{"formula": "aqueous cleavage of the Ge-O bond of Ge(GeH3)3-OGeH3 (a cluster model of germanium's native oxide) by HF with H3O⁺", "case": "reactants plus 3 explicit H2O, preformed etchant complex conc. 1 M, associative mechanism", "xc": "ωB97M-V/SMD//B3LYP-D4", "remark": "this method missed its lab check; a structure keeps a stray imaginary mode", "electronic energy of the pre-reaction complex with respect to the separated reactants [kJ/mol]": -64.7}
{"formula": "the aqueous cleavage of the Sn-N bond of Sn(OH)3-NHSn(OH)3 (a cluster model of the oxidised surface of a nitride of Sn) by OH⁻", "case": "3 further explicit waters, etchant at 1 mol/L, hydrolysis", "xc": "ωB97M-V/SMD//B3LYP-D4", "remark": "this method missed its lab check; includes the metal's uptake of water; the metal may hold too few waters; forms with a further bridge, which can be much lower, were left out", "electronic energy of the pre-reaction complex with respect to the separated reactants [kJ/mol]": -253.6, "transition-state electronic energy for Sn–N bond cleavage relative to separated reactants [kJ/mol]": -189.2}
{"formula": "cleavage of the B–O bond in the borosilicate glass model cluster B(OH)2-OSi(OH)3 by aqueous H3PO4", "case": "4 additional explicit H₂O, etchant at 1 mol L⁻¹, associative reaction path", "xc": "ωB97M-V/SMD//B3LYP-D4", "remark": "this method missed its lab check", "electronic energy of the pre-reaction complex with respect to the separated reactants [kJ/mol]": -53.2, "electronic energy of TS1 (B–O bond formation) relative to the isolated reactants [kJ/mol]": -38.2, "electronic energy of adduct IM1 with respect to the separated reactants [kJ/mol]": -46.4, "electronic energy of the hydrogen-transfer transition state (TS2) referenced to the infinitely separated reactants [kJ/mol]": -19.5, "electronic energy of the adduct intermediate IM2 with respect to the separated reactants [kJ/mol]": -27.3, "electronic energy of the third saddle point (B-O breaking) relative to the separated-reactant limit [kJ/mol]": -19.5}
{"formula": "the aqueous cleavage of the Si-O bond of Si(CH3)2-O in the ring Si(CH3)2O(SiH2O)2 (a cluster model of a low-k organosilicate) by HF2⁻", "case": "3 further explicit waters, etchant at 1 mol/L, associative path", "xc": "ωB97M-V/SMD//B3LYP-D4", "remark": "this method missed its lab check", "electronic energy of the pre-reaction complex with respect to the separated reactants [kJ/mol]": -26.3, "electronic energy of TS1 (Si–F bond formation) relative to the isolated reactants [kJ/mol]": 28.4, "electronic energy of the intermediate (IM, adduct) relative to the separated-reactant asymptote [kJ/mol]": -0.4, "relative electronic energy of transition state 2 (Si-O scission and H transfer, separated reactants as zero) [kJ/mol]": 10.2, "electronic energy of the product complex relative to the isolated reactants [kJ/mol]": -48.9}
{"formula": "cleavage of the Si-H bond of Si(GeH3)3-H (a cluster model of SiGe) by OH⁻ with N(CH3)4⁺ in aqueous solution", "case": "reactants plus 3 explicit H2O, preformed etchant complex conc. 1 M, associative mechanism", "xc": "ωB97M-V/SMD//B3LYP-D4", "remark": "this method missed its lab check", "electronic energy of the pre-reaction complex with respect to the separated reactants [kJ/mol]": -31.3, "electronic energy of TS1 (Si–O bond formation) relative to the isolated reactants [kJ/mol]": -21.4, "electronic energy of the intermediate (IM, adduct) relative to the separated-reactant asymptote [kJ/mol]": -45.0, "electronic energy of the second transition state (Si–H bond breaking with hydrogen transfer) with respect to the isolated reactants [kJ/mol]": 31.3, "electronic energy of the product complex relative to the isolated reactants [kJ/mol]": -97.6}
{"formula": "Si-H bond cleavage in Si(SiH3)3-H (Si cluster model) by aqueous F⁻", "case": "1 M etchant, no further explicit water, associative path", "xc": "ωB97M-V/SMD//B3LYP-D4", "remark": "this method missed its lab check; with so few waters the separated reactants lie too high, so the etchant seems too reactive", "electronic energy of the pre-reaction complex with respect to the separated reactants [kJ/mol]": -33.1, "electronic energy of the intermediate (IM, adduct) relative to the separated-reactant asymptote [kJ/mol]": -49.6, "electronic energy of the product complex relative to the isolated reactants [kJ/mol]": 54.8}
{"formula": "aqueous cleavage of the Si-N bond of SiCl(OH)2-NHSiH3 (a cluster model of nitride with leftover Cl) by water (helped by NH3)", "case": "3 additional explicit H₂O, etchant at 1 mol L⁻¹, associative reaction path", "xc": "ωB97M-V/SMD//B3LYP-D4", "remark": "this method missed its lab check", "electronic energy of the pre-reaction complex with respect to the separated reactants [kJ/mol]": -62.8, "Eel(TS1) − Eel(separated reactants) for Si–O bond formation with 2 H transfers [kJ/mol]": -19.1, "electronic energy of adduct IM1 with respect to the separated reactants [kJ/mol]": -73.1, "electronic energy of the hydrogen-transfer transition state (TS2) referenced to the infinitely separated reactants [kJ/mol]": -10.6, "electronic energy of the adduct intermediate IM2 with respect to the separated reactants [kJ/mol]": -73.0, "electronic energy of TS3 (Si–N bond cleavage and H transfer) relative to separated reactants [kJ/mol]": -49.1}
{"formula": "the aqueous cleavage of the Si-O bond of Si(OH)2-O in the ring Si(OH)2O(SiH2O)2 (a cluster model of strained SiO2) by HO2⁻ (keeping its O-O bond)", "case": "3 further explicit waters, etchant at 1 mol/L, associative path", "xc": "ωB97M-V/SMD//B3LYP-D4", "remark": "this method missed its lab check", "electronic energy of the pre-reaction complex with respect to the separated reactants [kJ/mol]": -85.6, "electronic energy of TS1 (Si–O bond formation) relative to the isolated reactants [kJ/mol]": -45.8, "electronic energy of the intermediate (IM, adduct) relative to the separated-reactant asymptote [kJ/mol]": -74.4, "Eel(TS2, Si–O cleavage) − Eel(separated reactants) [kJ/mol]": -36.3, "electronic energy of the product complex relative to the isolated reactants [kJ/mol]": -77.2}
{"formula": "the aqueous cleavage of the Si-F bond of Si(OH)3-F by acid hydrolysis with H3O⁺", "case": "2 further explicit waters, etchant at 1 mol/L, associative path", "xc": "ωB97M-V/SMD//B3LYP-D4", "remark": "this method missed its lab check; probably too high, as the hydronium must stay beside the bond", "electronic energy of the pre-reaction complex with respect to the separated reactants [kJ/mol]": -29.3, "electronic energy of TS1 (Si–O bond formation) relative to the isolated reactants [kJ/mol]": -12.5, "electronic energy of the intermediate (IM, adduct) relative to the separated-reactant asymptote [kJ/mol]": -17.4, "electronic energy of TS2 (Si–F bond cleavage and 2 H transfers) relative to separated reactants [kJ/mol]": 46.0, "electronic energy of the product complex relative to the isolated reactants [kJ/mol]": 11.2}
{"formula": "OH⁻-induced splitting of GeH2(SiH3)-SiH3 (SiGe model cluster) at its Ge–Si bond under aqueous conditions", "case": "with 6 extra water molecules treated explicitly, 1 mol L⁻¹ etchant, direct pathway involving no adduct", "xc": "ωB97M-V/SMD//B3LYP-D4", "remark": "this method missed its lab check", "electronic energy of the pre-reaction complex with respect to the separated reactants [kJ/mol]": -20.6, "electronic energy of the post-cleavage intermediate (new group on the central atom) minus the sum of the electronic energies of the isolated reactants [kJ/mol]": 49.4, "electronic energy of the hydrogen-transfer transition state (TS2) referenced to the infinitely separated reactants [kJ/mol]": 77.6, "electronic energy of the product complex relative to the isolated reactants [kJ/mol]": -21.5}
{"formula": "aqueous Si-O bond scission in Si(OSiH3)(CH3)2-OSiH3 (low-k OSG cluster model) by 2 HF", "case": "3 extra explicit H2O, [preassociated etchant] = 1 M, direct route, no adduct", "xc": "ωB97M-V/SMD//B3LYP-D4", "remark": "this method missed its lab check", "electronic energy of the pre-reaction complex with respect to the separated reactants [kJ/mol]": -30.2, "relative electronic energy of the saddle point, Si-F formation, Si-O rupture and 5 H transfers, referenced to the infinitely separated reactants [kJ/mol]": 16.3, "electronic energy of the product complex relative to the isolated reactants [kJ/mol]": -39.1}
{"formula": "the aqueous oxidation of the Ge-Ge bond of GeH(GeH3)(OH)-GeH3 (a cluster model of germanium) by H2O2 with NH3", "case": "3 further explicit waters, etchant at 1 mol/L, its parts already together, one-step oxidation", "xc": "ωB97M-V/SMD//B3LYP-D4", "remark": "this method missed its lab check", "electronic energy of the pre-reaction complex with respect to the separated reactants [kJ/mol]": -38.9, "electronic energy of the transition state relative to the separated reactants (2 Ge-O bonds form, Ge-Ge breaks, O-O breaks and H transfer) [kJ/mol]": 48.1, "electronic energy of the product complex relative to the isolated reactants [kJ/mol]": -411.0}